DFT results

lithium cerium mercury selenide (Li2CeHgSe4) (P2/m); r²SCAN; NN Li–Se separation 2.67 Å; NN Hg–Se separation 2.80 Å; NN Ce–Se separation 2.86 Å
calcium tungsten oxide (CaW2O6) (C2/m); r²SCAN+U; NN W–O separation 1.89 Å; NN Ca–O separation 2.37 Å
Sc-Mg-Ga compound Sc2MgGa (P4/mmm); r²SCAN; NN Sc–Ga separation 3.01 Å; NN Sc–Mg separation 3.01 Å
calcium iron rhodium germanide (CaFeRhGe2) (I-4m2); r²SCAN; NN Fe–Ge separation 2.45 Å; NN Rh–Ge separation 2.45 Å; NN Ca–Ge separation 3.14 Å
La2IrPdAs2O2 (P-4m2); r²SCAN; NN La–O separation 2.40 Å; NN Ir–As separation 2.47 Å; NN Pd–As separation 2.47 Å
Ra2GdCu2CoO7 (Pmmm); r²SCAN+U; NN Co–O separation 1.79 Å; NN Cu–O separation 1.95 Å; NN Gd–O separation 2.43 Å; NN Ra–O separation 2.79 Å
cobalt ruthenium zinc carbide (Co2RuZnC) (P4/mmm); r²SCAN; NN Co–C separation 1.88 Å; NN Ru–C separation 1.98 Å; NN Ru–Zn separation 2.66 Å
La-Ir-Pt-Ga compound La2IrPt4Ga3 (P-4m2); r²SCAN; NN Pt–Ga separation 2.48 Å; NN Ir–Pt separation 2.64 Å; NN La–Pt separation 3.14 Å
Ru4Si3 (Pnma); r²SCAN; NN Ru–Si separation 2.39 Å
Rb3La3PuO8 (R-3m); r²SCAN; NN Pu–O separation 2.26 Å; NN La–O separation 2.43 Å; NN Rb–O separation 3.00 Å
Ti-Cu compound TiCu (P4mm); r²SCAN; smallest copper–copper separation d_min 2.51 Å; NN Ti–Cu separation 2.60 Å
holmium nickel silicide (Ho2Ni3Si5) (Ibam); r²SCAN; NN Ni–Si separation 2.26 Å; NN Ho–Si separation 2.84 Å